According to transition-state theory on optB88-vdW//r²SCAN+rVV10 (no better than guessing on published processes), the initial uptake of (ethylcyclopentadienyl)(pyrrolyl)ruthenium with no inhibitor on bare Ru(0001) versus hydroxylated monoclinic ZrO2(-111), with 4.5 bridging OH per nm² (precursor at 10 Pa) (remark: r2SCAN+rVV10 missed its lab check on sticking probabilities; first steps on ideal surfaces, not a film's selectivity; this approach missed its lab check on selectivity; uptake on Ru(0001) may be too high; uptake on ZrO2 is rough) has a log10 of the relative uptake rate on Ru(0001) versus ZrO2 at 150 °C of 0.0 and a log10 of the relative uptake rate on Ru(0001) versus ZrO2 at 350 °C of 3.0.